DFT results

HSEsol gives a trigonal AlBN2(11-20) slab in #156 (5.7 Å film) an ionization energy of 5.9 eV.
DFT (LDA) gives a freestanding sheet of monoclinic TiSnSe4 in #11 (2 layers) an ionization energy of 5.7 eV.
DFT-PBE gives the (010) surface of SiO2 in Cc (4.4 Å film) an ionization energy of 8.3 eV. As measured, SiO2 (amorphous) has an ionisation energy of 9.4 eV.
DFT-PBE gives a (001) film of HfO2 (about 8 Å thick, with Ta for the outermost Hf) an ionization energy of 3.3 eV.